Computed values

Compound, Symmetry, Case, Functional, Remark, γ_surf [J m-2]
SrAl2ThO6, "P4/mmm, tetragonal", (110) surface, r2SCAN, -, 1.97
CaCoSi2, "R-3m, rhombohedral", (10-17) surface, r2SCAN, -, 1.24
Ni4PtO6, "Fddd, orthorhombic", (113) surface, r2SCAN+U, may be polar, 1.46
matlockite-type PbIF, -, (001) surface, r2SCAN+rVV10, -, 0.13
Hf8C3N4, "C2/m, monoclinic", (001) surface, r2SCAN, -, 1.78
Li2Ba4Si4O12Te, I-42m, (001) surface, r2SCAN, -, 0.74
Cd5SeS4, R3m, (11-23) surface, r2SCAN+rVV10, -, 0.66
Sr8O7(O2), "C2/c, monoclinic", (111) surface, r2SCAN, -, 0.56